First-principles data

Within r2SCAN+rVV10, Bi4SnS7 (P21/m) is found to have a bulk modulus of 33 GPa.
Within r2SCAN, ScRh4ZnIn2 (P4/mmm) is found to have a bulk modulus of 173 GPa.
Sr2GaTiS5 (Cmc21) was studied in r2SCAN, where its bulk modulus equals 53 GPa.
C12H12F4O8Zn (P-1) was studied in r2SCAN+rVV10, where its bulk modulus equals 17 GPa.
Within r2SCAN, BaCoGe2 (Cmcm) is found to have a bulk modulus of 57 GPa.
HfZrAl (P63/mmc) was studied in r2SCAN, where its bulk modulus equals 113 GPa.
Within r2SCAN, La3Ta2N6 (I4/mmm) is found to have a bulk modulus of 172 GPa.
Rh4Pd2In2C (P4/mmm) was studied in r2SCAN, where its bulk modulus equals 194 GPa.
Within r2SCAN+rVV10, SrCaZnSbAs (Cmc21) is found to have a bulk modulus of 46 GPa.
Ni2CuAl4 (R-3m) was studied in r2SCAN, where its bulk modulus equals 140 GPa.
Within r2SCAN, CuAl (P-6m2) is found to have a bulk modulus of 126 GPa.
Ba2Cu2AlF12 (P-1) was studied in r2SCAN, where its bulk modulus equals 66 GPa.